First-principles data

tetragonal Cs2CuAuI6 (space group I4/mmm, no. 139) was studied in HSE06, where its formation energy per atom equals -0.9 eV per atom. Within r2SCAN, the neutral Cu vacancy in tetragonal NbRh2Cu (space group P4/mmm, no. 123) (32-atom supercell) is found to have an average DOS within approximately ±0.4 eV of the Fermi level of 0.278 states/eV per atom. the monoclinic MnFe2Ni3 (100) surface (space group C2/m, no. 12) (t_film = 11.1 Å) was studied in PBEsol (remark: doubtful), where its average DOS within approximately ±0.2 eV of the Fermi level equals 1.381 states/eV per atom. Within HISS, the rhombohedral FeCo3 (11-20) surface (space group R-3m, no. 166) (t_film = 4.9 Å) (remark: doubtful: it includes the strain energy of another functional's geometry) is found to have a surface energy γ of 2.0 J/m².